Computed values

When KLi2Ba4Ru2H15 (space group P-3m1, no. 164) is calculated with DFT-r2SCAN, the shear elastic modulus is 22.6 GPa and the Young modulus is 56.3 GPa. We ran DFT-r2SCAN on Ta2V3Ge (space group Cmcm, no. 63) and found that its shear elastic modulus is 82 GPa and its Young modulus is 217 GPa. We ran DFT-r2SCAN on MgZrNi4 (space group F-43m, no. 216) and found that its shear elastic modulus is 78 GPa and its Young modulus is 202 GPa. We ran DFT-r2SCAN on LaSmTa2O8 (space group P21, no. 4) and found that its shear elastic modulus is 52 GPa and its Young modulus is 140 GPa. We ran r²SCAN+rVV10 on HfSn2S4 (space group C2/m, no. 12) and found that its shear elastic modulus is 15 GPa and its Young modulus is 36 GPa. We ran DFT-r2SCAN on SbAs (space group P213, no. 198) and found that its shear elastic modulus is 10 GPa and its Young modulus is 26 GPa. We ran DFT-PBEsol on LiWN2 (space group P63/mmc, no. 194) and found that its shear elastic modulus is 85 GPa and its Young modulus is 219 GPa. When Be2GeSiN4 (space group C2221, no. 20) is calculated with DFT-r2SCAN, the shear elastic modulus is 142 GPa and the Young modulus is 349 GPa. When InMoTe2Br (space group Pca21, no. 29) is calculated with r²SCAN+rVV10, the shear elastic modulus is 15 GPa and the Young modulus is 38 GPa. When TlSiTe3 (space group R-3, no. 148) is calculated with DFT-r2SCAN, the shear elastic modulus is 7 GPa and the Young modulus is 18 GPa. When TiW (space group C2/m, no. 12) is calculated with DFT-r2SCAN, the shear elastic modulus is 64 GPa and the Young modulus is 171 GPa. When Al7Te10 (space group R32, no. 155) is calculated with r²SCAN+rVV10, the shear elastic modulus is 17 GPa and the Young modulus is 41 GPa. We ran DFT-r2SCAN on Na4PtIn (space group P63/mmc, no. 194) and found that its shear elastic modulus is 6 GPa and its Young modulus is 16 GPa. We ran DFT-r2SCAN on Al4GeAs2Se (space group I-4, no. 82) and found that its shear elastic modulus is 40 GPa and its Young modulus is 102 GPa. We ran r²SCAN+rVV10 on InBi3Sb6 (space group R-3m, no. 166) and found that its shear elastic modulus is 26 GPa and its Young modulus is 69 GPa. We ran r²SCAN+rVV10 on CuScS2 (space group P3m1, no. 156) and found that its shear elastic modulus is 41 GPa and its Young modulus is 107 GPa.